First-principles data

compound; space group; system; method; remark; result
Cu₂AlGaSe₄; I4̄; antimony-on-selenium substitution, 1 in 16; GGA-PBE; -; "unit-cell parameter a 5.669 Å; c 11.34 Å; average nearest-neighbor distance at the 4-coordinate dopant site 2.571 Å; relative variation of the volume per atom 1.536 %"
PdIn₂(010); I4/mmm; 9.1 Å film; WC; doubtful; N(E) within ~0.2 eV of EF 0.479 states/eV per atom